First-principles data

compound, symmetry, functional, theoretical band gap [eV]
Fe2Rh2Pd3, "R3m, no. 160", PBEsol+DMFT, 0.00